Compound & Space group & Case & Functional & Remark & Result \\
\hline
electron-attachment-induced NH3 loss from gas-phase InH2(NH3) giving InH2⁻ & - & - & ωB97M-V//ωB97X-D3(BJ) & not checked against measurements & thermodynamic energy threshold E_thr at 0 K -0.78 eV \\
monoclinic Ga2O3 & - & migration of the F(O)–V(O) pair, path: the lowest for long-range travel along one line, charge +1 & DFT-HSE06 & a rival form or path lies close; not checked against measurements & activation volume for migration (positive when the barrier increases with pressure) 4.2 Å^3; dE_m/dε for in-plane biaxial strain, (001) plane (ε > 0 in tension) -120 meV/%; strain coefficient of the migration energy under uniaxial tension along [100] 116 meV/% \\
gas-phase dissociative ionization e⁻ + SiEtF3 → SiF3 + C2H5⁺ + 2 e⁻ & - & - & PBE0-D3(BJ)//ωB97X-D3(BJ) & not checked against measurements & thermodynamic energy threshold E_thr at 0 K 12.17 eV \\
AlAs4In3 & No. 215 & indium-site cobalt, alloy with ordered site occupancies & r2SCAN+rVV10 & this charge state isn't settled & QTAIM charge of the Co atom with the defect in the 0 charge state 0.53 e \\
gaseous ZrCl3(NSi2H6) & - & name: trichloro(disilylamido)zirconium & PBE0-D3(BJ)//ωB97X-D3(BJ) & not checked against measurements & vertical ionization energy 9.99 eV; adiabatic IP 9.34 eV; E(neutral) − E(anion) with both at the neutral equilibrium geometry 0.73 eV; electron affinity E(optimized neutral) − E(optimized anion) 1.37 eV; first VDE of the corresponding monoanion 2.05 eV \\
the reaction SiCl2I2* → SiCl2I* + I* on Si-terminated C49-TiSi2(021) (axes a < c < b) & - & - & RPBE//rev-vdW-DF2 & not checked against measurements; the surface itself rearranges; a bond is so stretched that an adsorbate may be little more than its pieces & reaction energy with each species adsorbed separately -0.77 eV \\
clean (111) surface of copper & - & reaction FC6H4NH2 → C6H5FN* + H* (by C-H scission), cell footprint 0.88 nm² & RPBE//r2SCAN+rVV10 & not checked against measurements & reaction energy before product desorption, relative to the separated reactants 1.25 eV \\
a-SiO2 with a surface OH coverage of 4.1 per nm² & - & reaction O-H* + HfCp2Cl2 → O-Hf(C5H5)2Cl* + HCl (HfCp2Cl2 = dichlorobis(cyclopentadienyl)hafnium) at a full inhibitor layer of acetic acid (bound by AcOH + OH* → C2H3O2* + H2O; 3.4 per nm²), less one molecule per cell,, cell footprint 1.45 nm² & r2SCAN+rVV10 & not checked against measurements; an unconfirmed saddle; one patch of a glass that a learned potential made; the slab has a lower form & apparent activation energy relative to the separated reactants 0.10 eV; ΔE‡ (from the adsorbed state) 1.05 eV; TS energy on the inhibited surface relative to that on the uninhibited surface, each at its best site 0.55 eV \\
a-InGaZnO4 model prepared by cooling at 3 K/ps & - & O atom (bonded to 2 In, 1 Ga and 1 Zn; to 2 In and 1 Ga without the defect; 3.56 Å from the defect) at interstitial H (charge -1; as a hydroxyl; nearest metals Ga at 2.4 Å, Zn at 2.6 Å, Ga at 2.6 Å, In at 2.7 Å and In at 2.9 Å) & DFT-r2SCAN & not checked against measurements; a learned potential made the glass; metals trap two of the electrons, and in HSE06 such forms are almost never as stable as charge +1; includes a lasting rearrangement of the glass; without the cell's charged background, about 0.2 eV higher per unit of positive charge; with the core hole its sign may differ & initial-state O 1s core-level shift (CLS) from the mean O binding energy in the defect-free film 0.18 eV; initial-state chemical shift of the O 1s XPS binding energy from the same atom's defect-free value -0.12 eV \\
gas-phase reaction Ni(CO)3(NCMe) → Ni(CO)3 + MeCN & - & NCMe: acetonitrile & a collision-limit estimate on ωB97M-V//PBE0-D3(BJ) & not checked against measurements; unsure, as CCSD(T) disagrees & common logarithm of an upper bound on the high-pressure-limit rate constant in s⁻¹ at 200 °C 11.9; common logarithm of an upper bound on the high-pressure-limit rate constant in s⁻¹ at 300 °C 12.8 \\
dimerized Si(100)-(2×1) with one terminal Si-Cl bond per dimer atom & - & etch step (*Si)2(*SiCl)SiCl + Br2(g) → (*Si)2SiBrCl + *SiBrCl (Br2 breaking the Si-Si dimer bond), computational cell spanning 1.18 nm² in the surface plane & HSE06-D3(BJ)//r2SCAN+rVV10 & not checked against measurements; a ligand bridges two atoms, which the equation doesn't show & ΔE (separated reactants → product) -0.65 eV \\
a bilayer of WSSe (Se-W-S from the bottom) on WSe2 in AbA BcB stacking & - & sites lettered from the bottom, anions in capitals, strained to a common lattice & optB86b-vdW & not checked against measurements & Δφ (electrostatic potential in vacuum, above minus below) -760.1 mV; ω_shear (rigid layers) 14.7 cm⁻¹; interlayer breathing frequency ω_LB in the rigid-layer model 25.6 cm⁻¹ \\
Al4LuNi & No. 63 & r²SCAN meta-GGA geometry, axes labelled b, c, a from longest to shortest & r2SCAN+SOC + Boltzmann transport with a constant mean free path & the same calculation in r2SCAN missed its lab check; so anisotropic that a polycrystal's value can lie far from the mean & ordinary R_H at 295 K (H ∥ a, low-field limit, negative if electron-like) 2.75 ×10⁻¹⁰ m³/C; ordinary R_H at 295 K (H ∥ b, low-field limit, negative if electron-like) 1.95 ×10⁻¹⁰ m³/C; R_H (ordinary, B → 0, B ∥ c, T = 295 K, negative if electron-like) 2.00 ×10⁻¹⁰ m³/C; orientationally averaged weak-field ordinary Hall coefficient at 295 K 2.23 ×10⁻¹⁰ m³/C \\
gaseous Cu(OH)(dmap)⁺ & - & cation of: (1-dimethylamino-2-propoxo)(hydroxo)copper & ωB97M-V//ωB97X-D3(BJ) & a ground state's spin is unsure; the ion is at best metastable & ground-state 2S + 1 value 3 \\
bare Ru(0001) versus methylated amorphous SiO2 (a model of SiOCH), with 2.8 Si-CH3 and 1.4 OH per nm² & - & initial uptake of (1,3-cyclohexadiene)(p-cymene)ruthenium after the inhibitor aniline (100 Pa; a full layer wherever it stays), 10 Pa precursor partial pressure & transition-state theory on optB88-vdW//r2SCAN+rVV10 (no better than guessing on published processes) & r2SCAN+rVV10 missed its lab check on sticking probabilities; first steps on ideal surfaces, not a film's selectivity; one patch of a glass that a learned potential made; the limits are for a further step that takes 1 s or no time; the slab may have a lower form; this approach missed its lab check on selectivity; uptake on Ru(0001) may be too high; uptake on SiOCH is rough & lower bound on the orders of magnitude by which uptake is faster on Ru(0001) than on SiOCH at 150 °C 3.7; lower bound on the orders of magnitude by which uptake is faster on Ru(0001) than on SiOCH at 250 °C 3.1; lower bound on the orders of magnitude by which uptake is faster on Ru(0001) than on SiOCH at 350 °C 2.7; upper limit of log10 of the uptake rate on Ru(0001) over that on SiOCH at 150 °C 9.4; upper limit of log10 of the uptake rate on Ru(0001) over that on SiOCH at 250 °C 10.2; upper limit of log10 of the uptake rate on Ru(0001) over that on SiOCH at 350 °C 10.7 \\
Σ29 (520)[001] symmetric tilt grain boundary in bcc Ta & - & - & DFT-r2SCAN & - & minimum Ta-Ta distance 2.59 Å \\
α-AlF3(01-12) at the pentacoordinated surface site & - & reaction Al(PMe3)* + 3 F* → Al vacancy + AlF3(PMe3)(g) at a top Al atom (originally bonded to 5 F), simulation cell with a 1.92 nm² cross-section parallel to the surface & rev-vdW-DF2//r2SCAN+rVV10 & not checked against measurements & desorption energy (E_des) of the etch product 5.16 eV \\
wurtzite AlN & - & antisite aluminum on the nitrogen sublattice, charge +2, atom: Al with 4 N at 1.84 to 2.06 Å and 1 Al at 2.61 Å, 4.0 Å from the defect & DFT-r2SCAN & leaves out electrons in basins with no nucleus & ground-state Bader charge of Al 2.39 e; change in Al Bader charge relative to the perfect crystal -0.01 e \\
gas-phase DEA reaction MoOBr + e⁻ → MoO⁻ + Br & - & - & r2SCAN-D4//ωB97X-D3(BJ) & not checked against measurements; a ground state's spin is unsure & thermodynamic energy threshold E_thr at 0 K 3.24 eV \\
gas-phase reaction SnH2(NMe3) → SnH2 + NMe3 & - & - & a collision-limit estimate on r2SCAN-D4//PBE0-D3(BJ) & not checked against measurements & common logarithm of an upper bound on the high-pressure-limit rate constant in s⁻¹ at 200 °C 5.5; common logarithm of an upper bound on the high-pressure-limit rate constant in s⁻¹ at 300 °C 7.5; common logarithm of an upper bound on the high-pressure-limit rate constant in s⁻¹ at 400 °C 8.9 \\
AlAs & No. 216 & glide on (111) with slip vector 1/2[1-10], on the shuffle plane, slip plane compressed equibiaxially by 2% & HSE06 on r2SCAN geometries & not checked against measurements & γ_us (normal relaxation only) 1162 mJ/m² \\
MoSi2 & No. 139 & isolated [110] nanowire with a diameter of 0.82 nm, made, 18 atoms per unit cell, composition Mo6Si12 & DFT-r2SCAN & magnetic here, unlike the bulk, perhaps spuriously & mean change in bond length after relaxation, relative to the as-cut structure -1.9 %; greatest width of the nanowire between atomic centres 7.8 Å \\
an isolated pair of neutral Co and Ge atoms & - & lowest electronic state found, relative to the separate atoms & scalar-relativistic PBE0 & not checked against measurements & interaction energy at a separation of 1.2 Å 35.27 eV; interaction energy at a separation of 1.3 Å 21.24 eV; interaction energy at a separation of 1.4 Å 12.60 eV; interaction energy at a separation of 1.5 Å 6.971 eV; interaction energy at a separation of 1.6 Å 3.271 eV; interaction energy at a separation of 1.8 Å -0.483 eV \\
homogeneous gas reaction in which MoO2Cl2 and Al(C2H5)3 swap ligands to yield MoO2(C2H5)Cl and Al(C2H5)2Cl & - & - & PBE0-D3(BJ)//ωB97X-D3(BJ) & not checked against measurements; DFT didn't confirm the whole path; part of the path wasn't followed, so the barrier may be higher & enthalpy barrier at 298 K for the singlet channel relative to the free reactants -45.6 kJ/mol \\
SiMe3Cl adsorbed on hydroxylated hexagonal La2O3(0001), with 10.0 OH per nm² & - & coverage 0.83 per nm², reacted: split into SiC3H9 (on O) and Cl (on La), 1 Si-Cl bond opened & ωB97M-V//r2SCAN+rVV10 & not checked against measurements; one of several forms of this termination; the surface is metastable, as it has a lower form; other products may be lower & adsorption energy of the reacted state relative to the gas-phase molecule (negative if exothermic) -2.43 eV \\
hydroxylated α-Al2O3(0001) (15.3 bridging OH/nm²) & - & C atom (in C6H16HfN2; bonded to 3 H and N; one of 2 alike) of the adsorbed product of the step O-H* + O-Hf(NEtMe)3* → (O)2Hf(NEtMe)2* + HNEtMe (earlier: Hf(NEtMe)4 binds at O-H and loses NEtMe as HNEtMe), surface coverage 0.73 nm⁻² & r2SCAN ΔSCF on r2SCAN+rVV10 geometries & its lab check passed, but had no case like this; the product may have lower forms & C 1s XPS binding energy referred to the vacuum level of the surface before adsorption and calibrated to a single measured peak 289.65 eV \\
m-O2Zr & - & complex of oxygen-site carbon and oxygen-site carbon, charge -2, on the O site with 4 Zr at 2.15 to 2.27 Å and the O site with 3 Zr at 2.05 to 2.16 Å, atom: Zr with 5 O at 2.04 to 2.51 Å and 2 C at 2.13 to 2.19 Å, 2.1 Å from the defect & HSE06 ΔSCF on r2SCAN geometries & such values missed their lab check, which had only other elements & Zr 3d XPS chemical shift relative to the defect-free host -2.31 eV \\
gaseous Pt(PF3)4⁻ & - & doublet, anion of: tetrakis(trifluorophosphine)platinum & ωB97X-D3(BJ) & - & q_Hirshfeld(Pt) -0.03 e; least positive Hirshfeld charge on one trifluorophosphine ligand -0.57 e; most positive Hirshfeld charge on one trifluorophosphine ligand -0.13 e; spin population (Hirshfeld) of the platinum atom 0.06; lowest Hirshfeld spin population on one trifluorophosphine ligand 0.02; highest Hirshfeld spin population on one trifluorophosphine ligand 0.86 \\
CTa(111) & No. 225 & relaxed 1×1 slab, t = 15.5 Å, layer spacing d = 1.29 Å at the cut, as-cleaved C/Ta surfaces, uppermost Ta on the Ta surface & DFT-r2SCAN & - & atomic displacement along the outward surface normal from the bulk-truncated position -0.10 Å; lateral atomic relaxation from the bulk-truncated position 0.00 Å; Bader charge 1.06 e; minimum Ta-C distance 2.14 Å \\
aluminum on hafnium's site in a stack of monoclinic HfO2(010) sandwiched between TiN(001) electrodes with 3.7 more oxygen atoms per nm² & - & interface #2, 10.8 Å from the electrode's outermost atomic layer, in the monoclinic phase of HfO2, CN = 7 (O), 9.4×10¹³/cm² & DFT-r2SCAN & one site in one model; not checked against measurements & ΔH_f at the electrode Fermi level vs. fcc Al and hcp Hf 2.62 eV \\
Pt grown pseudomorphically on the clean TiN(100) surface & - & - & r2SCAN+rVV10 & this method missed its lab check on wetting & incremental formation energy per atom of layer 1 vs. unstrained bulk metal (negative values indicate wetting) 0.80 eV; layer-resolved formation energy per atom, ML 2, relative to unstrained bulk metal 0.30 eV; layer-resolved formation energy per atom, ML 3, relative to unstrained bulk metal 0.15 eV; change in surface energy on adding the first monolayer, relative to the bulk metal 1.44 J m⁻²; per-atom atomization energy of the first adsorbed monolayer, to free atoms and the bare substrate 5.31 eV \\
(0001)-oriented β-Si3N4 with surface concentrations of 6.0 × 10¹⁴ NH2/cm² and 6.0 × 10¹⁴ NH/cm² & - & F atom (bonded to Hf; one of 2 alike) of intact adsorbed HfF4, surface coverage 0.67 nm⁻² & PBEsol ΔSCF on r2SCAN+rVV10 geometries & its lab check passed, but had no case like this & F 1s XPS binding energy referred to the vacuum level of the surface before adsorption and calibrated to a single measured peak 689.61 eV \\